Simulation summary

crystal  space group  functional  shear modulus [GPa]  Young's modulus [GPa]
tetragonal La2O3  P-4m2  r²SCAN  38  101